Calculated properties

| Formula | Case | Theory | Remark | Result |
|---|---|---|---|---|
| a-InGaZnO₄ slab with 6.9 surface OH per nm² | reaction O-H* + HfCp(NMe2)3 → O-Hf(NMe2)3* + CpH (HfCp(NMe2)3 = (cyclopentadienyl)tris(dimethylamido)hafnium), 1.16 nm² cell | optB88-vdW//r2SCAN+rVV10 | r2SCAN+rVV10 missed its lab check on barriers; a higher saddle may lie on the way; crowded by its periodic images; one patch of a glass that a learned potential made; the slab has a lower form | activation barrier (from the adsorbed state) 0.79 eV; transition-state energy (relative to the separated reactants) -1.78 eV |
| bare C54-phase TiSi₂(001) | H2O adsorbed on a full inhibitor layer of 3-hexyne (bound by hexyne → C6H9* + H*; 2.6 per nm²), 1.57 nm² cell | transition-state theory on r2SCAN+rVV10 | this method missed its lab check on layers' densities and losses; the slab has a lower form | log10 of the rate constant of molecular desorption in s⁻¹ (150 °C) 12.7 |
| amorphous TiO2 with 4.1 OH per nm² | reaction O-H* + Mo(C6H6)2 → O-Mo(C6H6)(C6H6·H)*, 1.46 nm² cell | optB88-vdW//r2SCAN+rVV10 | r2SCAN+rVV10 missed its lab check on barriers; a lower path may exist; an electron probably moves on adsorption; one patch of a glass that a learned potential made; the adsorbed molecule is an ion; the path was followed in a higher electronic state | activation barrier (from the adsorbed state) 1.56 eV |
| a-HfO₂ slab with 6.7 surface OH per nm² | reaction [C8H17O3P]H* + Hf(NMe2)4 → [C8H17O3P]Hf(NMe2)3* + HNMe2 (Hf(NMe2)4 = tetrakis(dimethylamido)hafnium) at a full inhibitor layer of octylphosphonic acid (bound by OctPO3H2 + OH* → PC8H17O3* + H* + H2O; 5.0 per nm²), less one molecule per cell,, 1.19 nm² cell, gas at 10 Pa | transition-state theory on r2SCAN+rVV10 | not checked against measurements; from a constrained structure, not a true saddle; one patch of a glass that a learned potential made; the reference layer relaxed to a lower form; with estimated vibrations | log10 of the prefactor of the reaction from the adsorbed state in s⁻¹ (250 °C) 7.5; log10 of the rate constant of the reaction from the adsorbed state in s⁻¹ (250 °C) -35.3 |
| clean Cu(111) | reaction SiC4H11* → C4H9* + SiH* + H* at a full inhibitor layer of butylsilane (bound by SiH3(nBu) → SiC4H11* + ½ H2; 6.1 per nm²), 1.48 nm² cell | optB88-vdW//r2SCAN+rVV10 | r2SCAN+rVV10 missed its lab check on layers' densities and losses; a higher saddle may lie on the way; a surface atom is also pulled from its site | activation barrier 2.04 eV |
| bare TiN(100) | MoCl5 adsorbed on a full inhibitor layer of 1,3-diisopropylimidazol-2-ylidene (bound by IiPr → C9H15N2* + ½ H2; 1.7 per nm²), 1.78 nm² cell | optB88-vdW//r2SCAN+rVV10 | not checked against measurements; its electronic state is in doubt | molecular adsorption energy (negative if bound) -3.75 eV |
| a-Al₂O₃ slab with 7.2 surface OH per nm² | reaction O-H* + MoO2Cl2 → O-MoO2Cl* + HCl at a full inhibitor layer of (dimethylamino)dimethyl(octyl)silane (bound by SiMe2(nOct)(NMe2) + H* → SiC10H23* + C2H7N; 2.7 per nm²), less one molecule per cell,, 1.11 nm² cell, gas at 10 Pa | transition-state theory on ωB97M-V//r2SCAN+rVV10 | not checked against measurements; from a constrained structure, not a true saddle; one patch of a glass that a learned potential made; the slab has a lower form; the top may be a constrained point on the way into the layer; with estimated vibrations | log10 of the rate constant of the reaction from the adsorbed state in s⁻¹ (400 °C) 10.6; log10 of the reaction probability per collision (400 °C) -2.8 |
| Mo native oxide, modeled as a-MoO₃ with 4.1 OH/nm² | reaction O-H* + Ru(tmm)(CO)3 → O-Ru(CO)3(tmm·H)* (Ru(tmm)(CO)3 = tricarbonyl(trimethylenemethane)ruthenium) at a full inhibitor layer of bis(dimethylamino)dimethylsilane (bound by SiMe2(NMe2)2 + H* → SiC4H12N* + C2H7N; 2.0 per nm²), less one molecule per cell,, 1.46 nm² cell | HSE06-D3(BJ)//r2SCAN+rVV10 | not checked against measurements; one patch of a glass that a learned potential made | reaction energy (from the separated reactants to the adsorbed products) -1.24 eV |
| bare W(110) | reaction [C4H9S]* + MoOCl4 → Cl* + [C4H9S]MoOCl3* at a full inhibitor layer of butanethiol (bound by BuSH → C4H9S* + ½ H2; 6.1 per nm²), 1.48 nm² cell, gas at 10 Pa | transition-state theory on rev-vdW-DF2//r2SCAN+rVV10 | not checked against measurements; each molecule is taken to wait as the bound ion; from a constrained structure, not a true saddle; the adsorbed precursor is ionized, so this holds only at about one per cell; the product can fall back, so it assumes a further step that takes 1 s; the top may be a constrained point on the way into the layer; with estimated vibrations | log10 of the net rate per site in s⁻¹, ignoring competing reactions (250 °C) -19.0; log10 of the net rate per site in s⁻¹, ignoring competing reactions (400 °C) -14.3; log10 of the net rate per site in s⁻¹, ignoring competing reactions (550 °C) -13.9 |
| Si0.5Ge0.5(100)-(2×1), with one H on each dimer atom | reaction PH2(tBu) → PH2* + tBu* (opening one of the surface's Si-Ge bonds; PH2(tBu) = (tert-butyl)phosphine), 1.22 nm² cell | optB88-vdW//r2SCAN+rVV10 | r2SCAN+rVV10 missed its lab check on barriers; a lower path may exist; one random arrangement of the alloy | activation barrier (from the adsorbed state) 2.05 eV; transition-state energy (relative to the separated reactants) 1.58 eV |
| bare Mo(110) | reaction Mo(MeCp)(CO)2(NO) → O* + C8H7MoNO2* (Mo(MeCp)(CO)2(NO) = dicarbonyl(methylcyclopentadienyl)(nitrosyl)molybdenum) at a full inhibitor layer of aniline (bound by aniline → C6H6N* + ½ H2; 2.6 per nm²), 1.54 nm² cell | optB88-vdW//r2SCAN+rVV10 | not checked against measurements; other bonds change too; the inhibitors move aside, over an unknown barrier | transition-state energy (relative to the separated reactants) -0.17 eV; activation barrier (from the adsorbed state) 0.67 eV; shift of the transition-state energy by the inhibitor (inhibited less uninhibited surface, each at its best site) 5.81 eV |
| amorphous WO3 with 4.1 OH per nm² (a model of tungsten's native oxide) | reaction O-[C5H13O2Si]* + MoO2Cl2 → O-MoOCl2(O[C5H13O2Si])* at a full inhibitor layer of trimethoxy(propyl)silane (bound by Si(nPr)(OMe)3 + H* → SiC5H13O2* + CH4O; 2.0 per nm²), less one molecule per cell,, 1.46 nm² cell | r2SCAN+rVV10 | not checked against measurements; one patch of a glass that a learned potential made | reaction energy (from the separated reactants to the adsorbed products) -0.17 eV |